Computed values

* MnAlTe in F-43m, on the lattice of MnRhTe: PBEsol (remark: without LO-TO splitting) maximum zone-center phonon frequency (no LO-TO splitting) 290 1/cm
* KNaTl2Cl4 in P2/m, on the lattice of KNaTl2Br4: PBEsol softest optical mode frequency at q = 0 (negative if unstable) -35.53 1/cm, mean high-frequency relative permittivity 3.103, n_∞ (orientational average) 1.762
* YPd₂Al₃ in P6/mmm, no. 191, ε_biax = +3% in the (10-10) plane, all other strains zero: PBEsol+SOC calculated bandgap energy 0.00 eV
* LuMoO4Cl in P-1, +2% biaxial strain in the (001) plane, other dimensions held: r2SCAN mean distance to the closest neighbouring atom 1.968 Å, minimum first-shell coordination distance d_min of Cl 2.697 Å, maximum first-shell Cl–neighbour separation r_max 2.709 Å
* Ge2BiAsSe5 in Cm: PBEsol mass density 6.139 g/cm3, mean distance to the closest neighbouring atom 2.591 Å, unit-cell parameter a 12.50 Å, b 5.594 Å, unit cell dimension c 8.841 Å, lattice angle β of the conventional cell 133.9 deg
* Cs₂OsO₂F₄ in C2/m, no. 12, -2.4% uniaxial deformation along [001]: AM05 calculated bandgap energy 1.26 eV
* Pt₃TeS₃Se₂ in P3m1, no. 156: r²SCAN+D3(BJ) average DOS within approximately ±0.2 eV of the Fermi level 0.124 states/eV per atom
* Ca₂CdH₆ in Fm-3m, no. 225: PET-OMAD-S (machine-learned potential) softest optical mode frequency at q = 0 (negative if unstable) -540.1 1/cm
* NiSiP in F-43m, no. 216: MACE-MPA-0 (machine-learned potential) (remark: without LO-TO splitting) maximum zone-center phonon frequency (no LO-TO splitting) 240 1/cm
* InGa₂AlSb₄ in P-42m, no. 111: PBEsol K_0 49 GPa
* laitakarite (Bi₄Se₃), -4.5% uniaxial deformation along [1-100]: rVV10 calculated bandgap energy 0.00 eV
* Y₃ScC₂Te₂ in P3m1, no. 156: rMS-RPBEl (remark: doubtful: it includes the strain energy of another functional's geometry) E_form -0.95 eV atom⁻¹
* KMg₄Sb₃ in R-3m, no. 166: PET-MAD-S 1.6+D3(BJ) (machine-learned potential) softest optical mode frequency at q = 0 (negative if unstable) 56.05 1/cm, lattice thermal conductivity (κ_xx + κ_yy + κ_zz)/3 at 300 K 2.990 W/mK, lattice thermal conductivity perpendicular to the c axis at 300 K 3.731 W/mK, c-axis phonon thermal conductivity κ_ph at T = 300 K 1.510 W/mK, average κ_L at 300 K (isotopically pure) 3.012 W/mK
* chalcopyrite ZnSnN2 in I-42d, +2% uniaxial strain along [001]: r2SCAN unit-cell parameter a 4.714 Å, unit cell dimension c 9.776 Å, mass density 6.485 g/cm3, mean distance to the closest neighbouring atom 2.062 Å, minimum first-shell coordination distance d_min of Zn 2.058 Å, maximum first-shell Zn–neighbour separation r_max 2.058 Å
* Sn2AsS in R-3m, -2.4% uniaxial strain along [11-20]: PET-OMat-S (machine-learned potential) (remark: without LO-TO splitting) maximum zone-center phonon frequency (no LO-TO splitting) 158 1/cm
* Ta₂NbAsP₂ in Amm2, no. 38: PBEsol (remark: doubtful) λ_e-ph 0.075, 300 K electron mean free path 26.87 nm
* NbWAlCu in Pmm2, no. 25, lattice fixed to that of NbWIrCu: HSE06 average DOS within approximately ±0.2 eV of the Fermi level 0.455 states/eV per atom, ⟨v_F⟩ 3.976 10⁵ m/s
* NiSn₄ in I4/mmm, no. 139, under biaxial strain of +1.2% in the (001) plane: PBEsol average DOS within approximately ±0.2 eV of the Fermi level 0.504 states/eV per atom, strain-induced change in total energy 3.053 meV atom⁻¹, ⟨σ_∥⟩ (tension positive) 1.670 GPa
* YTaAs in I4/mmm, no. 139: HSE06 softest optical mode frequency at q = 0 (negative if unstable) 121.2 1/cm
* delafossite PdCoO₂, +1.5% strain along [1-100], no Poisson relaxation: r2SCAN average DOS within approximately ±0.2 eV of the Fermi level 0.127 states/eV per atom, strain-induced change in total energy 2.345 meV atom⁻¹, uniaxial tensile stress (negative in compression) 4.915 GPa
* NiRh₂ in Immm, no. 71: MACE-MPA-0 (machine-learned potential) E_form 0.03 eV atom⁻¹
* Ba₄PoTe₃ in Pm-3m, no. 221: PBEsol (remark: without LO-TO splitting) maximum zone-center phonon frequency (no LO-TO splitting) 100 1/cm
* WMoGa in I4mm, no. 107: PBEsol K_0 227 GPa
* LiVO₃ in Cm, no. 8: r2SCAN softest optical mode frequency at q = 0 (negative if unstable) 37.82 1/cm, mean high-frequency relative permittivity 2.791, n_∞ (orientational average) 1.671